{"compound": "AlTa7N8", "space_group": "Fm-3m", "method": "r2SCAN, with independent particles", "Im(ñ) of the film at 365 nm": 2.46, "refractive index n of the film at 365 nm": 0.96}